Relaxed structures from a DFT study of Li on Al's site in GaAl7N8 (Cm)

They can include metastable forms and reference structures, such as a clean host or a free molecule. Learned potentials proposed many of the starting structures, and made any amorphous part.

A periodic cell (Al27Ga4LiN32, charge +3, net moment 1 μB), relaxed in DD-RSH-CAM with forces of up to 0.37 eV/Å left:
64
Lattice="-5.0094 -6.2314 -5.3961 5.0094 -6.2314 5.3961 -5.0098 -6.2314 5.3975" pbc="T T T"
Al -5.057 -7.782 -2.69
Li -2.889 -5.846 -1.989
Al -2.492 -3.109 -1.858
Al -7.512 -9.35 -1.75
N -4.407 -9.336 -1.837
N -1.692 -7.632 -1.794
N -4.709 -6.221 -1.793
Al -2.598 -9.55 -1.62
N -1.755 -7.06 -0.791
Ga -0.027 -12.42 -0.005
Ga -5.05 -9.358 0.015
Al 0.013 -9.387 0.031
N -6.968 -9.332 -0.006
N -1.914 -3.105 -0.028
Al -0.02 -3.119 -0.022
N -1.908 -9.49 0.081
Al -7.505 -10.882 0.931
N -4.409 -10.939 0.905
N 0.626 -10.885 0.927
N 0.593 -7.829 0.91
N -4.404 -7.749 0.916
N 0.597 -4.616 0.922
N 0.589 -1.58 0.926
Al -2.539 -10.995 0.955
Al -2.601 -8.061 1
Al -2.645 -4.335 1.069
N -6.856 -10.794 2.638
N -1.985 -14.062 2.662
Al -4.566 -13.972 2.714
Al -5.026 -10.876 2.689
N -1.905 -10.853 2.688
Al -0.032 -10.872 2.687
Al -5.026 -7.768 2.718
N -1.911 -7.775 2.676
Al -0.002 -7.777 2.695
N -1.905 -4.654 2.689
Al -0.008 -4.67 2.69
N -4.235 -12.385 3.526
N 0.615 -9.326 3.546
Al -2.517 -6.206 3.541
N -4.421 -15.576 3.609
Al -2.304 -12.42 3.588
Al -2.531 -9.366 3.574
N -4.409 -9.313 3.606
N -4.396 -6.212 3.56
N 0.575 -6.214 3.579
Al 2.476 -6.245 3.584
Ga -0.015 -9.321 5.35
Al -0.05 -12.462 5.402
Ga -4.531 -12.447 5.36
N -1.955 -9.329 5.391
N -1.913 -6.204 5.357
Al -0.005 -6.216 5.383
N 3.049 -6.238 5.372
N -1.985 -12.443 5.467
Al -2.657 -7.749 5.92
Al 2.514 -7.76 6.239
Al -2.489 -14.051 6.341
N 0.591 -10.923 6.315
Al -2.5 -10.849 6.341
N 0.6 -7.755 6.295
N -1.902 -13.983 8.104
N -1.912 -10.872 8.117
Al -0.026 -10.901 8.119

A periodic cell (Al27Ga4LiN32, net moment 2 μB), relaxed in HSE06:
64
Lattice="-5.0094 -6.2314 -5.3961 5.0094 -6.2314 5.3961 -5.0098 -6.2314 5.3975" pbc="T T T"
Al -5.024 -7.837 -2.72
N -4.388 -9.347 -1.826
N -4.641 -6.231 -1.79
Al -2.477 -3.125 -1.81
Al -2.511 -9.391 -1.749
Li -2.354 -6.111 -1.733
N -6.912 -12.453 -0.005
Al -5.004 -12.454 0.005
N -1.95 -12.455 -0.001
Ga -0.005 -12.451 -0.005
N -6.965 -9.331 -0.013
Ga -5.024 -9.345 0.016
N -1.899 -9.347 0.02
Ga -0.046 -6.233 0.005
N -1.902 -3.112 0.006
Al -5.001 -6.231 0.073
N -1.951 -6.242 0.106
Al -7.505 -10.894 0.912
N -4.385 -10.933 0.918
Al -2.499 -10.902 0.912
N 0.611 -10.867 0.907
N -4.4 -7.771 0.942
Al -2.498 -7.782 0.925
N 0.62 -7.815 0.925
Al -2.495 -4.681 0.907
N 0.617 -4.642 0.923
N 0.61 -1.584 0.916
N -6.825 -14.211 2.588
N -6.885 -10.815 2.633
Al -4.925 -14.016 2.697
N -1.908 -14.019 2.695
Al -5.034 -10.899 2.694
N -1.892 -10.901 2.706
Al 0.012 -10.85 2.675
Al -5.007 -7.795 2.718
N -1.893 -7.805 2.727
Al 0.005 -7.779 2.703
N -1.895 -4.653 2.716
Al -0.001 -4.675 2.698
N -4.405 -15.577 3.603
Al -2.506 -15.575 3.599
N -4.392 -12.454 3.566
Al -2.487 -12.457 3.608
N -4.408 -9.352 3.606
Al -2.512 -9.349 3.595
N 0.628 -9.332 3.565
N -4.381 -6.231 3.564
Al -2.481 -6.226 3.586
N 0.592 -6.222 3.601
Al 2.493 -6.234 3.599
Al -5 -15.564 5.4
N -1.901 -12.457 5.413
Al -5.009 -9.357 5.395
N -1.951 -9.357 5.395
Ga 0 -9.345 5.393
Al -2.521 -7.776 6.234
Al -2.5 -14.019 6.313
Al -2.506 -10.904 6.313
N 0.611 -10.918 6.333
N 0.627 -7.756 6.303
Al 2.517 -7.789 6.285
N -1.896 -13.996 8.107
N -1.892 -10.908 8.108
Al 0.011 -10.902 8.111

A periodic cell (Al27Ga4LiN32, charge +1, net moment 3 μB), relaxed in HSE06 with forces of up to 0.35 eV/Å left:
64
Lattice="-5.0094 -6.2314 -5.3961 5.0094 -6.2314 5.3961 -5.0098 -6.2314 5.3975" pbc="T T T"
Al -5.024 -7.843 -2.715
Al -7.515 -9.355 -1.799
N -4.389 -9.353 -1.826
Al -2.512 -9.405 -1.75
N -4.627 -6.23 -1.784
Li -2.409 -6.248 -1.753
N -6.913 -12.461 0.006
Al -4.998 -12.461 0.007
N -1.953 -12.463 0.002
N -1.902 -9.351 0.02
N -6.961 -9.328 0
Ga -5.016 -9.341 0.012
Al 0.004 -9.334 0.007
Ga -0.044 -6.228 0.007
N -1.898 -3.115 0.016
Al 0.005 -3.128 0.005
Al -5.011 -6.232 0.079
N -1.961 -6.232 0.065
Al -7.539 -10.901 0.834
N -4.383 -10.931 0.91
Al -2.495 -10.908 0.908
N 0.607 -10.875 0.923
N -4.401 -7.771 0.943
Al -2.504 -7.782 0.914
N 0.61 -7.813 0.924
Al -2.504 -4.681 0.911
N 0.613 -4.646 0.926
N 0.605 -1.587 0.92
N -6.824 -14.219 2.588
N -6.822 -10.702 2.585
Al -4.921 -14.03 2.698
N -1.909 -14.019 2.709
Al -4.918 -10.89 2.699
N -1.905 -10.902 2.709
Al -0.014 -10.85 2.683
Al -4.999 -7.784 2.721
N -1.896 -7.8 2.719
Al 0 -7.781 2.702
N -1.894 -4.662 2.714
Al -0.001 -4.684 2.703
N -4.401 -15.579 3.613
N -4.404 -12.462 3.566
Al -2.484 -12.458 3.617
N -4.401 -9.338 3.612
Al -2.506 -9.342 3.601
N 0.622 -9.341 3.571
Al 2.5 -9.283 3.642
N -4.382 -6.227 3.573
Al -2.484 -6.229 3.584
N 0.593 -6.233 3.604
Al 2.49 -6.229 3.602
N -1.908 -12.461 5.416
N -1.95 -9.355 5.401
Ga -0.002 -9.351 5.409
Ga 4.997 -6.229 5.394
Al -2.532 -7.785 6.235
Al -2.51 -14.013 6.315
Al -2.508 -10.907 6.314
N 0.607 -10.924 6.338
N 0.628 -7.76 6.308
Al 2.516 -7.791 6.298
N -1.893 -14.004 8.106
N -1.893 -10.914 8.109
Al 0.011 -10.901 8.115

A periodic cell (Al27Ga4LiN32, net moment 2 μB), relaxed in DD-RSH-CAM with forces of up to 0.10 eV/Å left:
64
Lattice="-5.0094 -6.2314 -5.3961 5.0094 -6.2314 5.3961 -5.0098 -6.2314 5.3975" pbc="T T T"
Al -5.034 -7.843 -2.724
N -4.386 -9.345 -1.829
N -4.662 -6.231 -1.79
Al -2.473 -3.124 -1.815
Al -2.511 -9.401 -1.749
Li -2.332 -6.101 -1.727
N -6.913 -12.454 -0.003
Al -5.004 -12.454 0.006
N -1.951 -12.455 -0.001
Ga -0.003 -12.451 -0.003
N -6.966 -9.33 -0.015
Ga -5.023 -9.344 0.017
N -1.9 -9.345 0.019
Ga -0.044 -6.232 0.01
N -1.903 -3.112 0.006
Al -5.009 -6.23 0.082
N -1.948 -6.24 0.112
Al -7.503 -10.89 0.916
N -4.384 -10.934 0.917
Al -2.502 -10.902 0.911
N 0.612 -10.864 0.91
N -4.399 -7.767 0.943
Al -2.497 -7.776 0.925
N 0.622 -7.819 0.927
Al -2.493 -4.684 0.909
N 0.618 -4.638 0.926
N 0.611 -1.585 0.919
N -6.817 -14.226 2.579
N -6.881 -10.81 2.632
Al -4.913 -14.018 2.695
N -1.912 -14.02 2.694
Al -5.036 -10.895 2.692
N -1.895 -10.9 2.704
Al 0.005 -10.843 2.671
Al -5.007 -7.795 2.719
N -1.892 -7.806 2.728
Al 0.006 -7.78 2.703
N -1.894 -4.652 2.719
Al 0 -4.675 2.699
N -4.405 -15.579 3.602
Al -2.508 -15.576 3.6
N -4.395 -12.454 3.563
Al -2.493 -12.456 3.607
N -4.406 -9.35 3.608
Al -2.513 -9.348 3.596
N 0.63 -9.333 3.562
N -4.38 -6.232 3.564
Al -2.48 -6.226 3.586
N 0.592 -6.222 3.602
Al 2.494 -6.235 3.597
Al -4.999 -15.563 5.401
N -1.905 -12.458 5.412
Al -5.01 -9.358 5.396
N -1.952 -9.358 5.394
Ga 0.002 -9.346 5.392
Al -2.522 -7.78 6.225
Al -2.501 -14.02 6.314
Al -2.507 -10.904 6.313
N 0.611 -10.92 6.335
N 0.628 -7.755 6.301
Al 2.515 -7.788 6.284
N -1.895 -13.994 8.108
N -1.892 -10.91 8.107
Al 0.011 -10.904 8.112

A periodic cell (Al27Ga4LiN32, charge +1, net moment 1 μB), relaxed in DD-RSH-CAM with forces of up to 0.29 eV/Å left:
64
Lattice="-5.0094 -6.2314 -5.3961 5.0094 -6.2314 5.3961 -5.0098 -6.2314 5.3975" pbc="T T T"
Al -5.034 -7.851 -2.721
Al -7.516 -9.353 -1.798
N -4.387 -9.351 -1.829
Al -2.512 -9.412 -1.75
N -4.651 -6.231 -1.787
Li -2.385 -6.244 -1.727
N -6.915 -12.461 0.007
Al -4.998 -12.461 0.007
N -6.962 -9.327 -0.001
Ga -5.015 -9.34 0.011
N -1.904 -9.35 0.02
Al 0.003 -9.332 0.008
Ga -0.046 -6.229 0.017
N -1.899 -3.117 0.015
Al 0.005 -3.131 0.005
N -1.959 -6.232 0.074
Al -7.542 -10.896 0.824
N -4.382 -10.932 0.909
Al -2.497 -10.909 0.905
N 0.607 -10.873 0.924
N -4.4 -7.769 0.945
Al -2.501 -7.775 0.917
N 0.614 -7.817 0.927
Al -2.5 -4.688 0.914
N 0.616 -4.642 0.93
N 0.605 -1.589 0.921
N -6.819 -14.229 2.58
N -6.817 -10.693 2.577
Al -4.913 -14.031 2.696
N -1.914 -14.019 2.707
Al -4.907 -10.89 2.697
N -1.909 -10.902 2.707
Al -0.024 -10.843 2.677
Al -4.999 -7.783 2.722
N -1.895 -7.804 2.723
Al 0 -7.781 2.701
N -1.893 -4.658 2.718
Al 0 -4.684 2.703
N -4.401 -15.579 3.614
N -4.408 -12.462 3.565
Al -2.491 -12.458 3.616
N -4.402 -9.338 3.611
Al -2.508 -9.343 3.602
N 0.624 -9.344 3.568
Al 2.499 -9.275 3.643
N -4.379 -6.226 3.571
Al -2.482 -6.228 3.582
N 0.593 -6.232 3.605
Al 2.492 -6.229 3.6
N -1.909 -12.46 5.415
N -1.95 -9.356 5.399
Ga 0 -9.352 5.409
N 3.056 -6.232 5.397
Ga 4.998 -6.229 5.394
Al -0.005 -12.464 5.485
Al -2.533 -7.79 6.226
Al -2.511 -14.014 6.315
Al -2.509 -10.906 6.315
N 0.609 -10.926 6.339
N 0.629 -7.758 6.307
Al 2.514 -7.79 6.296
N -1.892 -14.003 8.106
N -1.892 -10.915 8.109
Al 0.012 -10.902 8.115
